| Compound | Symmetry | Theory | Result |
|---|---|---|---|
| Ge1 Se4 Ta1 | C2/m | r2SCAN+rVV10 | volume-normalized absorption cross section of a small nanosphere in water (400–700 nm) 17 μm²/μm³; volume-normalized absorption cross section of a small nanosphere in water (700–1350 nm) 5.9 μm²/μm³ |
| Cs2 F6 Ni1 Sr1 | Fm-3m | r2SCAN+U shifted to the HSE06 gap | static index of refraction (electronic only) 1.55; ion-clamped dielectric constant 2.39; refractive index at a wavelength of 589 nm 1.56; V_d 83; direct absorption onset at α = 1 μm⁻¹ 6.87 eV; theoretical absorption onset energy minus bandgap 0.24 eV |